Calculated properties

We ran HISS on an O vacancy near the interface of amorphous ZrO2 on amorphous SiO2 (4.7 Å into the amorphous ZrO2 from interface 2, at a site bonded to 2 Zr, Fermi level at the VBM of amorphous ZrO2, against O2 molecules) (remark: one site in one model; not checked against measurements) and found that its formation energy (charge +1) is 1.84 eV and its formation energy (charge 0) is 6.76 eV. When the cleavage of the Ge–O bond by HCl in water for the Ge(SiH$_{3}$)$_{3}$-OH cluster model of SiGe (3 further explicit waters, etchant at 1 mol/L, its parts already together, associative path) is calculated with ωB97M-V/SMD//B3LYP-D4 (remark: this method missed its lab check), the electronic energy of the reactant complex relative to the separated reactants is -44.9 kJ/mol, the electronic energy of the first transition state relative to the separated reactants (Ge-Cl forms) is -42.1 kJ/mol, the electronic energy of the intermediate relative to the separated reactants (adduct) is -71.9 kJ/mol and the electronic energy of the product complex relative to the separated reactants is -75.6 kJ/mol. We ran DD-r2SCAN on the H–Si complex (H$_\text{i}$–Si$_\text{Hf}$) in zircon-type hafnium(IV) silicate (in its lowest form at each charge) (remark: not checked against measurements) and found that its relaxation volume (charge +1, Fermi level at the valence band top) is -5.6 Å³, its relaxation volume (charge +1, Fermi level at the conduction band bottom) is -1.7 Å³, its slope of the formation energy with tensile biaxial strain in the (001) plane (charge +1, Fermi level at the valence band top) is 303 meV/%, its slope of the formation energy with tensile strain under uniaxial stress along [100] (charge +1, Fermi level at the valence band top, minimum over orientations) is 62 meV/% and its slope of the formation energy with tensile strain under uniaxial stress along [100] (charge +1, Fermi level at the valence band top, maximum over orientations) is 225 meV/%. When diffusion of the interstitial O along the coherent interface of C54 TiSi2(001) with O-terminated α-quartz SiO2(0001) (matched at 1:1 surface cells, rotated by 0.1°, SiO2 strained by -2.9% and -3.4%, with a the shortest axis and c the longest) is calculated with RPBE (remark: the same calculation in r2SCAN missed its lab check; an idealized interface), the segregation energy from the same defect in bulk TiSi2 (negative if bound) is -2.73 eV. We ran harmonic transition-state theory on optB88-vdW//rev-vdW-DF2 on the reaction Ti(N(CH3)2)2Cl2* → Ti(CH3NCH2)(N(CH3)2)Cl2* + H* on Si-terminated C54-TiSi2(111) precovered with 13.9 H per nm² (1.36 nm² cell) (remark: the same calculation in rev-vdW-DF2 missed its lab check on clean surfaces' barriers; the surface itself rearranges; may include a further rebuilding of the surface; may be too fast, as any rise to the separated fragments isn't counted) and found that its log10 of the forward rate constant in s⁻¹ (200 °C) is -1.2, its log10 of the forward rate constant in s⁻¹ (300 °C) is 1.2, its log10 of the forward rate constant in s⁻¹ (400 °C) is 3.0 and its log10 of the reaction probability per collision from the gas (300 °C, if the layer doesn't block it) is -9.5. We ran harmonic transition-state theory on RPBE//rev-vdW-DF2 on the reaction Rh(EtCp)(CO)2* → Rh(EtCp)(CO)* + CO* on Rh(111) precovered with 7.6 CO per nm² (1.57 nm² cell) (remark: any barrier to entering the layer is left out; may be too fast, as any rise to the separated fragments isn't counted) and found that its log10 of the reaction probability per collision from the gas (300 °C, if the layer doesn't block it) is -6.5. When the etch step (*O)2SiF(OH) + HCl(g) → (*O)2SiClF + H2O(g) (HCl replacing OH) on amorphous SiO$_{2}$ slab with an areal density of 4.1 OH per nm² (at a site where one Si atom starts bonded to F at 1.59, O at 1.59, O at 1.61, O at 1.63 Å, 1.45 nm² cell) is calculated with transition-state theory on rev-vdW-DF2//r2SCAN+rVV10 (remark: r2SCAN+rVV10 missed its lab check on barriers; one patch of a glass that a learned potential made; one site of one small amorphous model; the reference surface relaxed to a lower form; the surface is metastable, as it has a lower form), the log10 of the rate constant of crossing the barrier in s⁻¹ (from the adsorbed state, 25 °C) is -3.7, the log10 of the rate constant of crossing the barrier in s⁻¹ (from the adsorbed state, 250 °C) is 3.1 and the log10 of the rate constant of crossing the barrier in s⁻¹ (from the adsorbed state, 600 °C) is 6.6. We ran ωB97X-D3(BJ) on Nb(CH$_{3}$)$_{3}$Cl$_{2}$ + SiF$_{2}$ → Nb(SiClF$_{2}$)(CH$_{3}$)$_{3}$Cl (insertion, gas phase) and found that its Hirshfeld charge on the Nb in the product is 0.69 e and its Hirshfeld charge on the Si in the product is 0.32 e. When the gas-phase oxidative addition Pt(CH3)2(cod) + SiH2Cl2 → Pt(SiH2Cl)(CH3)2(cod)Cl (cod: 1,5-cyclooctadiene) is calculated with r2SCAN-D4//ωB97X-D3(BJ) (remark: the same calculation in ωB97M-V missed its lab check on activation energies; part of the path wasn't followed, so the barrier may be higher), the transition-state enthalpy at 298 K (relative to the separated reactants, singlet path) is 91.3 kJ/mol. When W on Ga's site with added H near the interface of amorphous Al2O3 on β-Ga2O3(-201) (2.3 Å into the β-Ga2O3 from interface 1) is calculated with HSE06 (remark: one site in one model; the passivant doesn't stay bonded at the defect; its depth differs with its charge; this method missed its lab check), the isotropic W-183 hyperfine coupling of the atom with the most spin (charge state +2) is -128.4 MHz. We ran HSE06 on a C dangling bond (backed by three Si, a C adatom over a second-layer C) with P in place of the C near the interface of SiO2 on the polar faces of 4H-SiC (0.4 Å into the amorphous SiO2 from interface 1, the Si face, (0001), of 4H-SiC against SiO2) (remark: one site in one model) and found that its net spin moment (charge state 0) is 0.00 μB, its length of the P atom's shortest bond, to Si (charge state 0) is 2.349 Å and its intrinsic atomic orbital (IAO) charge of the P atom (charge state 0) is -0.22 e. We ran LAK on r2SCAN geometries on an In atom (neighbours O at 2.04, 2.13, 2.13, 2.16 and 2.24 Å; H at 2.14 Å; nearest metal In at 3.05 Å; 2.14 Å from the defect) at an O vacancy holding one H (charge 0; as H on metal; the missing O was bonded to 3 In and 1 Ga; nearest metals Ga at 1.7 Å, In at 2.2 Å, In at 2.7 Å, In at 2.8 Å and Ga at 3.5 Å) in amorphous In-Ga oxide (In:Ga = 1:1) (remark: not checked against measurements; a learned potential made the glass; the isotropic part lacks core polarization; this form is never the stable one in HSE06) and found that its isotropic ¹¹⁵In hyperfine coupling is 92.0 MHz, its principal ¹¹⁵In hyperfine value (smallest in size) is 85.0 MHz, its principal ¹¹⁵In hyperfine value (middle in size) is 85.0 MHz and its principal ¹¹⁵In hyperfine value (largest in size) is 106 MHz. We ran r2SCAN+rVV10 on Ge(111):H with one H on every top-layer Ge atom, after uptake of 4.8 HCl per nm² (1.25 nm² cell) (remark: a rebuilt layer, which a real surface needn't reach) and found that its mean Bader charge before the modification (surface Ge bonded to 1 H of the added atoms) is 0.13 e, its mean Bader charge after the modification (surface Ge bonded to 1 H of the added atoms) is 0.46 e, its mean length of the intact back bonds to Ge before the modification (surface Ge bonded to 1 H of the added atoms) is 2.446 Å and its mean length of the intact back bonds to Ge after the modification (surface Ge bonded to 1 H of the added atoms) is 2.434 Å. We ran r2SCAN-D4//ωB97X-D3(BJ) on gaseous Ir(SiCl3)Cl2 (remark: strong spin-orbit coupling is left out) and found that its energy of the singlet relative to the triplet is 28.2 kJ/mol. When a Si dangling orbital (•Si≡Ge2Si) in the near-interface region of HfO$_{2}$/SiO$_{2}$ on (001)-oriented Si$_{0.75}$Ge$_{0.25}$ strained to the Si lattice (0.6 Å into the Si0.75Ge0.25 from interface 4, the lower (001) face of Si0.75Ge0.25 against SiO2, total charge 0, reaction: Si-H + H2O → Si-OH + H2) is calculated with HISS (remark: one path at one site in one model; not checked against measurements), the forward barrier is 1.82 eV, the reverse barrier is 1.94 eV and the reaction energy (final less initial state) is -0.12 eV. When the In–Ag complex (InZn–AgZn) in wurtzite zinc monoxide (space group P6$_{3}$mc) (charge +1, spin 1/2, about C1 symmetry, nucleus: In with 4 O at 2.01 to 2.06 Å, part of the defect, 3.55 Å from the atom with the most spin) is calculated with HSE06, the quadrupole coupling eQVzz/h of ¹¹⁵In is -95.6 MHz, the field-gradient asymmetry η is 0.43 and the net spin on the atom (in its Voronoi cell) is 0.000 electrons.